Compound  Case  Method  Remark  Result
one Cl2 molecule on free-standing monolayer h-BN with a 16-atom hole (four rings, fused as in pyrene) whose 10 rim atoms each carry one H  the relaxed defect's two sides differ, and one is called the upper, in its physisorption well on the way in from above  HSE06-D3(BJ) on r2SCAN+rVV10 geometries  the molecule can also react with the sheet  calculated electronic bandgap at the Gamma point (periodic sheet, 122 atoms) 2.71 eV
one Ne atom on free-standing monolayer h-BN with a 13-atom hole (the three rings about one B) whose 9 rim atoms each carry one H  in its physisorption well  HSE06-D3(BJ) on r2SCAN+rVV10 geometries  -  calculated electronic bandgap at the Gamma point (periodic sheet, 92 atoms) 5.65 eV
one B atom on free-standing monolayer h-BN with a four-atom hole (one B and its three neighbours)  where it lands  r2SCAN+rVV10  bonds of the sheet break open  calculated electronic bandgap at the Gamma point (periodic sheet, 68 atoms) 2.07 eV
one H<sub>2</sub> molecule on free-standing 1L 1H-MoSe<sub>2</sub> with a monovacancy of Se in the top Se sublayer  dissociated and chemisorbed  r2SCAN+rVV10  one such state, which may not be the lowest  calculated electronic bandgap at the Gamma point (periodic sheet, 80 atoms) 0.74 eV